Calculated properties

In3Sb2As (I-4m2)
functional: MACE-MPA-0 (machine-learned potential)
lowest zone-centre optic mode frequency (negative when imaginary): 43.67 1/cm

Hg3ZnS2Te2 (P3m1), +2.4% isotropic strain within the (0001) plane
functional: MS2
calculated band gap: 0.00 eV

CuZrP2 (P4/nmm), under 6 GPa
functional: MN12-SX
density of states within about 0.2 eV of the Fermi energy: 0.257 states/eV per atom

SrZnSi2O6 (R-3), lattice parameters set to SrZnC2O6 values
functional: SOGGA
calculated minimum direct band gap: 4.527 eV

NaCuZrSe3 (Cmcm)
functional: r2SCAN
remark: doubtful
hole effective mass (harmonic mean over directions): 0.406 m0

Ca2MgHg4Ga3 (P-4m2), lattice parameters set to Ca2MgAu4Ga3 values
functional: PBEsol
density of states within about 0.2 eV of the Fermi energy: 0.383 states/eV per atom

HfRu3N4 (C2/m)
functional: r2SCAN
calculated band gap: 0.00 eV

Pb5H10N2Te2 (C2/c), under 6 GPa
functional: r2SCAN+rVV10
hole effective mass (harmonic mean over directions): 0.282 m0

Ca3Ga3Si2SbO14 (P321)
functional: PBEsol
electron band mass: 0.45 m0

Hf3Si3N8 (C2)
functional: PET-MAD-S 1.6+D3(BJ) (machine-learned potential)
cell volume per atom: 11.5 Å3/atom

CsGdO2 (P6_3/mmc), +3% isotropic strain within the (0001) plane
functional: MACE-MPA-0+D3(BJ) (machine-learned potential)
cell volume per atom: 19.7 Å3/atom

simple hexagonal Si (P6/mmm), starting from the Cmcm structure
functional: LDA
remark: doubtful: it includes the strain energy of another functional's geometry
relative energy vs. the P6/mmm polymorph: 2.80 meV per atom

Ca2CrO4 (I4/mmm)
functional: PBEsol+SOC
density of states within about 0.2 eV of the Fermi energy: 0.341 states/eV per atom
maximum spin magnetic moment on a single atom: 1.667 Bohr magnetons
maximum absolute local orbital moment: 0.034 Bohr magnetons

AuBiF6 (Fm-3m)
functional: LDA
density of states within about 0.2 eV of the Fermi energy: 0.427 states/eV per atom

Cu2HgGeOTe3 (Cm)
functional: PBEsol
avg. NN distance at the O site (3 neighbors): 1.952 Å

Ag5Se2Cl (C2/m)
functional: HSE06
electron band mass: 0.24 m0

NiNb2O6 (P-421m)
functional: PBEsol
maximum spin magnetic moment on a single atom: 1.518 Bohr magnetons
energy relative to the Cmmm ordering: -39.80 meV per atom

ZrW2NbC4 (C2/m)
functional: MACE-MPA-0 (machine-learned potential)
lowest zone-centre optic mode frequency (negative when imaginary): 60.21 1/cm

Bi2SbS4 (Imma), +1% axial strain in the [100] direction
functional: LDA
density of states within about 0.4 eV of the Fermi energy: 0.344 states/eV per atom

C14H12F4I2N2 (P2_1/c)
functional: HSE06+D3
electron band mass: 2.22 m0

HgSnSe (R3m)
functional: PBEsol
enthalpy of formation: -0.10 eV per atom

BaSrLaTaO6 (Cm), +3% axial strain in the [001] direction
functional: r2SCAN
remark: doubtful
hole effective mass (harmonic mean over directions): 2.944 m0

Ti6MoFe (I4/mmm)
functional: PBEsol
density of states within about 0.2 eV of the Fermi energy: 1.352 states/eV per atom

SiSSe (P2_1/c), +1% axial strain in the [001] direction
functional: GLLB-SC
electron band mass: 0.79 m0